[r2SCAN+rVV10] CoSeI (space group Pmmn, #59): E_form = -0.24 eV/atom